First-principles data

With r2SCAN meta-GGA, we obtain for Be on B's site next to interstitial H in cubic BAs [F-43m] (charge 0, Cs symmetry, atom: the defect's Be, with 1 H and 4 As as neighbours) an Einstein wavenumber ν̃_E in the stiffest direction with the remaining atoms held fixed of 754 cm^-1, a ν̃_E (intermediate-stiffness axis, all other atoms fixed) of 705 cm^-1 and a single-atom vibrational frequency in the softest direction with all other atoms frozen of 452 cm^-1.
Calculations on a substitutional Er impurity at the Pb site in orthorhombic PZO [Pbam, #55] (on the 4h site with 8 O neighbours at a mean 2.73 Å) with r2SCAN with HSE06 band edges (remark: this method missed its lab check on levels) yield a ZPL position for hole capture by a center of charge -1 of 3.24 eV, a Franck–Condon shift for hole capture at charge -1 of 0.82 eV, an average phonon energy for hole capture in charge state -1 of 42 meV, a classical hole capture barrier (q = -1) of 1.81 eV and a PL FWHM (300 K, hole capture, initial charge -1) of 0.53 eV.
With r2SCAN on r2SCAN+rVV10 geometries, we obtain for 2H-MoTe$_2$ (P63/mmc) with a substitutional I_Te density of 2.6×10²⁰ cm⁻³ (1% of the Te sublattice) (layered bulk, neutral dopants in a periodic supercell, undoped r2SCAN+rVV10 lattice parameters, without SOC) (remark: the same calculation in HSE06 missed its lab check) an electron optical mass (pristine host, rigid-band model, same carrier concentration) of 0.570 m_e and a bare plasma energy for the same number of electrons in the rigid bands of the undoped host of 0.793 eV.
With HSE06 ΔSCF on r2SCAN+rVV10 geometries, we obtain for a C atom (in a molecule with no bond to the surface; bonded to 3 H and Si; one of 6 alike) of intact adsorbed SiMe3(NHSiMe3) on (101) face of alpha-cristobalite SiO$_2$ carrying 4.9 hydroxyls per square nanometre as single silanols (adsorbed at an areal density of 0.61/nm²) (remark: not checked against measurements) a core-level C 1s binding-energy shift (relative to C bonded to 3 H and Si in gaseous SiMe3(NHSiMe3)) of -0.16 eV.
With r2SCAN meta-GGA, we obtain for $\mathrm{Pt_{Ti}}$ in Ti$_2$AlN [No. 194] (remark: not checked against measurements) a Pt impurity formation energy, referenced to bulk Pt and bulk Ti of 1.88 eV.
With PW6B95-D3(BJ)//ωB97X-D3(BJ), we obtain for the complex formed by WBr5 and SiH3N(CH3)2 in the gas phase before they exchange ligands to produce W(N(CH3)2)Br4 and SiH3Br (doublet) (remark: not checked against measurements; strong spin-orbit coupling is left out) a H$_{rel}$ (298 K, separated reactants as zero) of -69.0 kJ/mol.
With r2SCAN on HSE06 geometries, we obtain for a nearest-neighbor $\mathrm{Si_{N}}$–$\mathrm{Ti_{Si}}$ pair in β-Si$_3$N$_4$ [No. 176] (charge +3, spin 1, on the N site with 3 Si at a mean 1.74 Å, about Cs symmetry, nucleus: Ti with 6 N at 2.47 to 2.61 Å and 3 Si at 2.71 to 2.80 Å, part of the defect and with the most spin) (remark: transition-metal guests' couplings missed their lab check; the orbital term is left out, and may be large; in a test radical the isotropic part was over 25% off the all-electron value) a ⁴⁷Ti anisotropic hyperfine coupling b (A∥ = a + 2b) of -3.71 MHz.
Calculations on a surface Ge atom (bonded to 3 Ge, and to O of the adsorbate; 0.6 Å below the adsorbate-free surface's top heavy atom) beside the adsorbed product of the step AlMe2(OiPr) → AlMe(OiPr)* + Me* on bare Ge(100), with buckled dimers (p(2×2)) (coverage 0.78 per nm²) with PBEsol ΔSCF on r2SCAN+rVV10 geometries (remark: its lab check passed, but had no case like this; a 3p hole stands in for the 3d one; the product may have lower forms) yield a BE(Ge 3d5/2) relative to E$_{vac}$ of the surface prior to adsorption (single-line experimental calibration) of 34.29 eV and a XPS chemical shift of Ge 3d5/2 from the substrate component of 0.47 eV.